Task: estimate the HSE06 result for BaTiSeS2 (C2221, #20).
Answer: calculated lowest direct bandgap 0.48 eV and mass density 4.49 g/cm³

Q: What does r²SCAN give for LiAgFeF6 (Pc, #7)?
A: The volume per atom is 12.2 Å³/atom.

Q: What does r²SCAN+rVV10 give for Ra2MgMoO6 (P63mc)?
A: The formation energy per atom is -2.84 eV/atom.

Q: What does r²SCAN+rVV10 give for Rb2CuInCl6 (R-3m, #166)?
A: The formation energy per atom is -1.67 eV/atom.

Task: estimate the r²SCAN+rVV10 result for AlPNCl5 (P-1, #2).
Answer: mass density 2.00 g/cm³, energy above the lowest-energy combination of other phases 54 meV atom⁻¹ and cohesive energy of the solid 3.59 eV/atom
In experiments on AlPNCl5 (phase not stated), the density is 1.91 g/cm³ (single crystal, triclinic, X-ray density).

Task: estimate the r²SCAN+rVV10 result for NbIBr3 (C2/m, #12).
Answer: mass density 4.96 g/cm³, energy above the lowest-energy combination of other phases 32 meV atom⁻¹ and cohesive energy of the solid 3.45 eV/atom

Q: What does r²SCAN give for MoB2O6 (P1, #1)?
A: The mass density is 3.25 g/cm³ and the cohesive energy of the solid is 6.18 eV/atom.

Task: estimate the r²SCAN result for Lu2TaO4(AsO4) (I-4m2, #119).
Answer: mass density 7.57 g/cm³, energy above the lowest-energy combination of other phases 83 meV atom⁻¹ and cohesive energy of the solid 6.44 eV/atom